compound, space group, theory, result
Sr2AuO2Cl, R-3m, DFT (PBEsol), "elastic stiffness constant C33 83.69 GPa; elastic stiffness constant C44 14.24 GPa; Poisson's ratio (Hill) 0.351; speed of sound (longitudinal, polycrystalline) 3.735 km/s; transverse acoustic velocity v_T in polycrystalline form 1.790 km/s; Debye temperature (elastic) 215.1 K"
KLi2F3, Immm, PET-MAD-S 1.6+D3(BJ) (machine-learned potential), "Hill-averaged shear modulus G_H 31.60 GPa; isotropic Young's modulus in the Voigt–Reuss–Hill (VRH) scheme 79.72 GPa; Poisson's ratio (Hill) 0.261; speed of sound (longitudinal, polycrystalline) 5.987 km/s; transverse acoustic velocity v_T in polycrystalline form 3.403 km/s; Debye temperature (elastic) 504.1 K"
Sr2ScAuO6, Fm-3m, vdW-DF3-opt1, "Poisson's ratio (Hill) 0.267; speed of sound (longitudinal, polycrystalline) 6.416 km/s; transverse acoustic velocity v_T in polycrystalline form 3.618 km/s; Debye temperature (elastic) 511.0 K"
Cu2Si, Fm-3m, HISS, "near-Fermi-level density of states (DOS, window half-width ≈ 0.2 eV) 0.292 states/eV per atom; mean carrier speed at the Fermi energy 13.49 10⁵ m/s"